{"compound": "orthorhombic Ni3Sr2(100) slab", "space_group": "Immm, orthorhombic", "system": "t_film = 8.4 Å", "method": "BLYP", "surface energy [J/m²]": 0.98}
{"compound": "orthorhombic ordered Ba0.5Sr0.5Al2O4", "space_group": "Imm2, orthorhombic", "system": "neutral Va_O defect (site 2 of 3), 28-atom cell, chemical potentials of the pure elements", "method": "r2SCAN", "formation energy [eV]": 6.43}
{"compound": "Nb2Mo3", "space_group": "P4/mmm", "system": "(110) surface, 4.5 Å film", "method": "r²SCAN+SOC", "remark": "doubtful", "density of states within about 0.2 eV of the Fermi level [states/eV per atom]": 1.457}
{"compound": "MgBi2O6", "space_group": "P42/mnm", "system": "Fe substituting for Bi, 1 in 8", "experimental value": "undoped MgBi2O6 (P42/mnm): optical gap = 1.61 eV (diffuse reflectance)", "method": "HSE06", "calculated widest gap near the Fermi level [eV]": 0.984, "calculated gap between filled and empty levels [eV]": 0.984, "net spin moment of the cell [μB]": 3, "largest spin moment on one atom [μB]": 2.826}
{"compound": "Mn4Co8Al2SnSi", "space_group": "C2/m", "method": "PBEsol", "magnetic moment [μB per atom]": 1.13}
{"compound": "TiCoGa2", "space_group": "Cmcm", "system": "(001) surface, 6.2 Å film", "method": "PBEsol", "work function [eV]": 4.24}
{"compound": "ZrTiCoPd", "space_group": "P4mm", "method": "WC", "density of states within about 0.2 eV of the Fermi level [states/eV per atom]": 0.882, "mean Fermi velocity [10⁵ m/s]": 2.850}
{"compound": "Ca2Zn2Bi3", "space_group": "P-1", "system": "neutral Ca-on-Zn antisite (site 2 of 2), 28-atom cell, from the pure elements", "method": "r2SCAN", "formation energy [eV]": -0.88}
{"compound": "orthorhombic Hf3SiN(110) slab", "space_group": "Cmcm, orthorhombic", "system": "t_film = 9.6 Å", "method": "optB88-vdW", "calculated band gap [eV]": 0.00}
{"compound": "monoclinic ordered In0.25Ga0.75P0.75As0.25", "space_group": "Cm, monoclinic", "system": "neutral P_Ga defect (site 1 of 4), 32-atom cell, chemical potentials of the pure elements", "method": "r²SCAN+D4+SOC", "remark": "doubtful: it includes the strain energy of another functional's geometry", "formation energy [eV]": 2.99}
{"compound": "TiRh8", "space_group": "I4/mmm", "system": "(110) surface, 17.1 Å film", "method": "r²SCAN+SOC", "density of states within about 0.2 eV of the Fermi level [states/eV per atom]": 1.264}
{"compound": "tetragonal Ru2VMg(110) slab", "space_group": "P4/mmm, tetragonal", "system": "t_film = 8.4 Å", "method": "r2SCAN", "work function [eV]": 4.52}
{"compound": "triclinic Ga5Sc7Ge6O30", "space_group": "P1, triclinic", "method": "r2SCAN", "volume [Å³ per atom]": 12.0}
{"compound": "rhombohedral ZrSnCl6", "space_group": "R-3, rhombohedral", "system": "neutral Va_Sn defect, supercell size: 32 atoms", "method": "GW (G0W0@PBEsol)", "calculated gap between filled and empty levels [eV]": 2.120}
{"compound": "hexagonal Ni2Nb(10-10) slab", "space_group": "P63/mmc, hexagonal", "system": "t_film = 12.3 Å", "method": "r2SCAN", "mean distance to the nearest neighbour [Å]": 2.454, "distance between the film's outermost nuclei [Å]": 11.09, "shortest distance between two atoms [Å]": 2.285}
{"compound": "tetragonal InCuAu(001) slab", "space_group": "I4/mmm, tetragonal", "system": "t_film = 20.4 Å", "method": "vdW-DF-cx", "remark": "doubtful", "density of states within about 0.2 eV of the Fermi level [states/eV per atom]": 0.331}
{"compound": "Co8Al", "space_group": "I4/mmm", "system": "(100) surface, 11.1 Å film", "method": "r²SCAN+rVV10", "remark": "doubtful: it includes the strain energy of another functional's geometry", "surface energy [J/m²]": 3.09}
{"compound": "hexagonal InSc4N3", "space_group": "P63/mmc, hexagonal", "system": "Zr_Sc defect (3-fold site), 1/24 substitution", "method": "HSE06", "remark": "doubtful: it includes the strain energy of another functional's geometry", "substitution energy [eV]": 0.50}
{"compound": "Hf2CrB6", "space_group": "P6/mmm", "system": "(10-10) surface, 13.8 Å film", "method": "PBEsol", "mean distance to the nearest neighbour [Å]": 1.952, "distance between the film's outermost nuclei [Å]": 12.38, "shortest distance between two atoms [Å]": 1.639}
{"compound": "orthorhombic AlHf2Si2(100) slab", "space_group": "Immm, orthorhombic", "system": "t_film = 9.6 Å", "method": "r2SCAN", "surface energy [J/m²]": 1.84}
{"compound": "tetragonal SnCuBa(100) slab", "space_group": "P4/nmm, tetragonal", "system": "t_film = 7.0 Å", "method": "r2SCAN", "remark": "doubtful", "density of states within about 0.2 eV of the Fermi level [states/eV per atom]": 0.913}
{"compound": "rhombohedral Mo2VTi2(0001) slab", "space_group": "R-3m, rhombohedral", "system": "t_film = 9.0 Å", "method": "HSE06", "remark": "doubtful: it includes the strain energy of another functional's geometry", "surface energy [J/m²]": 2.50}
{"compound": "Hf2GaC", "space_group": "R-3m", "system": "neutral Ga vacancy, 28-atom cell", "method": "r2SCAN", "density of states within about 0.4 eV of the Fermi level [states/eV per atom]": 0.334}
{"compound": "rhombohedral ordered Hf0.5Ti0.5N", "space_group": "R-3m, rhombohedral", "system": "neutral Hf_Ti defect, supercell size: 28 atoms", "method": "HSE06", "density of states within about 0.4 eV of the Fermi level [states/eV per atom]": 0.312}
{"compound": "monoclinic Ga2S3", "space_group": "Cm, monoclinic", "system": "Zn_Ga defect (site 4 of 4), 1/12 substitution", "method": "PBEsol", "remark": "doubtful", "net spin moment of the cell [μB]": 0.305, "largest spin moment on one atom [μB]": 0.048}
{"compound": "Cd5Zn3Se8", "space_group": "P3m1", "system": "neutral Se vacancy (site 3 of 8), 48-atom cell", "method": "r2SCAN", "calculated widest gap near the Fermi level [eV]": 1.091, "calculated gap between filled and empty levels [eV]": 1.091}
{"compound": "tetragonal ordered Sn0.875Si0.125", "space_group": "P-4m2, tetragonal", "method": "PBEsol", "calculated band gap [eV]": 0.00}
{"compound": "rhombohedral ScGe2BiTe5", "space_group": "R3m, rhombohedral", "system": "Al_Ge defect (site 1 of 2), 12.5% Al-doped", "method": "LDA", "density of states within about 0.4 eV of the Fermi level [states/eV per atom]": 0.350}
{"compound": "tetragonal SnPd2Sc2(100) slab", "space_group": "P4/mbm, tetragonal", "system": "t_film = 7.5 Å", "method": "HSE06", "remark": "doubtful", "work function [eV]": 3.54}
{"compound": "orthorhombic Mg2RaS3", "space_group": "Immm, orthorhombic", "system": "Bi_S defect (6-fold site), 1/27 substitution", "method": "DD-r²SCANH", "remark": "doubtful", "calculated widest gap near the Fermi level [eV]": 1.723}
{"compound": "YZr4N4", "space_group": "I4/m", "system": "(001) surface, 4.5 Å film", "method": "r2SCAN", "mean distance to the nearest neighbour [Å]": 2.240, "distance between the film's outermost nuclei [Å]": 2.577, "shortest distance between two atoms [Å]": 2.216}
{"compound": "CdHgSeTe", "space_group": "R3m", "method": "HSE06", "calculated gap between filled and empty levels [eV]": 0.191}